compound & space group & system & theory & result \\
\hline
MgZnO2 & C2/m & neutral Zn vacancy (site 1 of 2), 24-atom cell, from the pure elements & r²SCAN & E_form 5.0 eV \\
CsKBr2 & #164 & - & GGA-PBEsol & computed Eg^dir 4.269 eV \\